Calculated properties

| Crystal | Case | Functional | Remark | Result |
|---|---|---|---|---|
| low-cristobalite SiO2 (101) facet terminated by single silanols at 4.9/nm² | Cl atom (in Cl4HOSi2; bonded to Si; one of 4 alike) of the adsorbed product of the step O-Si(SiCl3)Cl2* + H2O → O-Si(SiCl3)Cl(OH)* + HCl (earlier: Si2Cl6 binds at O-H and loses Cl as HCl; SiCl3 = trichlorosilyl), coverage 0.61 per nm² | r²SCAN ΔSCF on r²SCAN+rVV10 geometries | not checked against measurements; the product may have lower forms | Cl 2p3/2 core-electron binding energy shift (ΔCEBE) relative to Cl bound to Si in an isolated Si2Cl6 molecule -0.37 eV; Cl 2p3/2 initial-state shift vs. Si-bound Cl in Si2Cl6(g) 0.05 eV; final-state effect on the Cl 2p3/2 core-electron binding energy shift from Cl bonded to Si in gaseous Si2Cl6 -0.42 eV |
| a-Al2O3 with an OH site density of 7.2 sites/nm² | reaction [C11H19O2]* + Mo(CO)6 → [C11H19O2]Mo(CO)5* + CO at a full inhibitor layer of 2,2,6,6-tetramethyl-3,5-heptanedione (enol) (bound by Hthd + OH* → C11H19O2* + H2O; 1.8 per nm²), less one molecule per cell,, 1.11 nm² cell, gas at 10 Pa | transition-state theory on rev-vdW-DF2//r²SCAN+rVV10 | not checked against measurements; one patch of a glass that a learned potential made; the slab has a lower form; with estimated vibrations | log10 of the rate constant from the adsorbed state in s⁻¹ at 250 °C -5.5 |